compound	space group	functional	magnetic anisotropy constant [MJ/m³]	magnetic anisotropy energy [meV per magnetic atom]	magnetic anisotropy field [T]	magnetic hardness parameter	bound on the energy product [kJ/m³]	spin magnetisation [T]
tetragonal VFe6Rh	P4/mmm, #123	r2SCAN+SOC	0.11	0.0095	0.16	0.21	197	1.75